Within r²SCAN, ReErB4 (#55) is found to have a permittivity at 633 nm (ε1) of 7.8 and a permittivity at 633 nm (ε2) of 16.
PtMg3Y3Si2 (#189) was studied in r²SCAN, where its plasma frequency equals 2.41 eV, its rms Fermi velocity equals 3.80 ×10⁵ m/s, its resistivity times mean free path equals 36.8 ×10⁻¹⁶ Ω m², its lowest plasma frequency equals 1.81 eV, its highest plasma frequency equals 3.30 eV and its resistivity times mean free path along best axis equals 23.2 ×10⁻¹⁶ Ω m².
Within r²SCAN, CuIrSrGe2 (#119) is found to have an energy of formation of -0.5 eV per atom.
C15 Co2Lu was studied in r²SCAN, where its nearest neighbours (Co–Co) equals 2.49 Å and its nearest neighbours (Lu–Co) equals 2.92 Å.
Within r2SCAN+rVV10, GaSbS3 (Pnma) is found to have a calculated least direct gap with spin-orbit coupling of 1.79 eV.
Al2InRh2NiHf3 (#38) was studied in r²SCAN, where its nearest neighbours (Ni–Al) equals 2.43 Å, its nearest neighbours (Ni–In) equals 2.61 Å, its nearest neighbours (Hf–Rh) equals 2.68 Å and its nearest neighbours (Hf–Ni) equals 2.70 Å.
Within r2SCAN+rVV10, CuAg2Br4 (#121) is found to have a net moment of 0.0 μB per atom.
In2Au5Cu5 (#12) was studied in r²SCAN, where its electrons per atom (filled shells, In 5p) equals 2.5 and its band centre from the Fermi level (filled shells, In 5p) equals -4.18 eV.